GaAl2PAs2 (I-4m2, no. 119)
functional: LDA
remark: doubtful
conduction-band effective mass: 0.16 m_0